First-principles data

Crystal	System	Functional	Remark	Displacement of Ni from the lattice site in charge state +4 [Å]
anatase titanium(IV) oxide	Ni_Ti	DD-RSH-CAM	this charge state isn't settled	0.40